Computed values

| Formula | Space group | Functional | Near-Fermi-level density of states (DOS, window half-width ≈ 0.2 eV) [states/eV per atom] |
|---|---|---|---|
| Co<sub>2</sub>CuAl<sub>4</sub> | I4/mmm | r²SCAN+rVV10 | 0.648 |